Calculated properties

formula; space group; system; theory; result
tetragonal B2AsSb; P-4m2; -; PBEsol; "average nearest-neighbour interatomic distance 2.137 Å; a-axis lattice constant 3.529 Å; length of lattice vector c 5.013 Å; mean B-site bond distance (CN = 4) 2.166 Å"
rhombohedral NaInO2; R-3m; on the lattice of AgInO2; PBEsol; "average nearest-neighbour interatomic distance 2.087 Å; mean Na-site bond distance (CN = 2) 2.055 Å"
trigonal ordered Ta0.5Nb0.5C; P3m1; on the lattice of TaNbN2; LDA; "average nearest-neighbour interatomic distance 2.026 Å; mean C-site bond distance (CN = 4) 2.037 Å"
rhombohedral ordered In0.75Al0.25Sb; R3m; +4.5% biaxial strain in the (0001) plane, other dimensions held; PBEsol; "average nearest-neighbour interatomic distance 2.825 Å; minimum first-shell coordination distance d_min of Sb 2.706 Å; distance from antimony to the furthest atom in its first coordination sphere 2.896 Å"
tetragonal SmCa; P4/mmm; on the lattice of SmLa; PBEsol; "average nearest-neighbour interatomic distance 3.602 Å; mean Ca-site bond distance (CN = 12) 3.609 Å"
monoclinic Nb3Pt3SnGeSi2; Pm; on the lattice of Nb3Co3SnGeSi2; r²SCAN; "average nearest-neighbour interatomic distance 2.385 Å; average first-shell bond length around the Pt site 2.485 Å"
PtNi3GeSi3; Pm; +2% biaxial strain in the (010) plane, other dimensions held; PBE; "average nearest-neighbour interatomic distance 2.369 Å; minimum first-shell coordination distance d_min of Pt 2.403 Å; distance from platinum to the furthest atom in its first coordination sphere 2.906 Å"
monoclinic VTi3Si3Ge; Pm; on the lattice of ZrTi3Si3Ge; PBEsol; "average nearest-neighbour interatomic distance 2.531 Å; mean V-site bond distance (CN = 7) 2.656 Å"
cubic Hg2CuSn; Fm-3m; on the lattice of Rh2CuSn; PBE; "average nearest-neighbour interatomic distance 2.692 Å; mean Hg-site bond distance (CN = 8) 2.692 Å"
cubic MoC; Fm-3m; on the lattice of NbC; PBEsol; "average nearest-neighbour interatomic distance 2.224 Å; mean Mo-site bond distance (CN = 6) 2.224 Å"
rhombohedral InAlNSb; R3m; +3% shear strain between [0001] and [1-100]; PBE; "average nearest-neighbour interatomic distance 2.173 Å; minimum first-shell coordination distance d_min of Al 1.868 Å; distance from aluminum to the furthest atom in its first coordination sphere 1.868 Å"
YTe3; Cmcm; +3% shear strain between [010] and [001]; PBE+D3(BJ); "average nearest-neighbour interatomic distance 3.088 Å; minimum first-shell coordination distance d_min of Te 3.023 Å; distance from tellurium to the furthest atom in its first coordination sphere 3.294 Å"
monoclinic Sc2InN3; C2/m; -2.4% biaxial strain in the (001) plane, other dimensions held; LDA; "average nearest-neighbour interatomic distance 2.171 Å; minimum first-shell coordination distance d_min of N 2.152 Å; distance from nitrogen to the furthest atom in its first coordination sphere 2.345 Å"
cubic YHg; Pm-3m; on the lattice of YZn; PBEsol; "average nearest-neighbour interatomic distance 3.047 Å; mean Hg-site bond distance (CN = 8) 3.047 Å"
orthorhombic ordered SrHf0.5Ti0.5O3; Amm2; +3% shear strain between [001] and [100]; PBE; "average nearest-neighbour interatomic distance 2.086 Å; minimum first-shell coordination distance d_min of Hf 2.026 Å; distance from hafnium to the furthest atom in its first coordination sphere 2.102 Å"
tetragonal ErNi2Si2; I4/mmm; +3% biaxial strain in the (100) plane, other dimensions held; PBEsol; "average nearest-neighbour interatomic distance 2.450 Å; minimum first-shell coordination distance d_min of Ni 2.295 Å; distance from nickel to the furthest atom in its first coordination sphere 2.326 Å"